Simulation summary

Task: estimate the r2SCAN meta-GGA result for a (001)-oriented surface of tetragonal CrBr2 (space group No. 136) (9.4 Å thick).
Answer: mean nearest-neighbor separation 2.556 angstrom, slab thickness d between the centres of the outermost atoms 7.269 angstrom and shortest interatomic distance 2.490 angstrom

Q: What does r2SCAN meta-GGA give for a (110)-oriented film of Sc4Ru3Si (roughly 9 angstroms thick, using the ordered phase's crystallographic axes, outermost ruthenium atoms replaced by iridium) (remark: doubtful)?
A: The mean density of states in a window of roughly ±0.2 eV centred on E_F is 0.653 states/eV per atom.

Task: estimate the HSE06 hybrid DFT result for a (001)-oriented surface of tetragonal CrAl8 (space group No. 139) (3.9 Å thick).
Answer: maximum local spin moment 3.981 Bohr magnetons

Q: What does DFT-LDA give for Cd substituting for Zn in ilmenite-type ZnTiO3 (space group R-3) (12.5% Cd)?
A: The theoretical width of the largest electronic gap close to E_F is 3.139 eV and the theoretical HOMO-LUMO gap is 3.139 eV.
As measured, undoped ZnTiO3 (R-3) has a band gap of 3.1 eV.